CaCuSi3 in I4mm by PET-MAD-S 1.6 (machine-learned potential) (remark: without LO-TO splitting) => maximum zone-center phonon frequency (no LO-TO splitting) 396 cm-1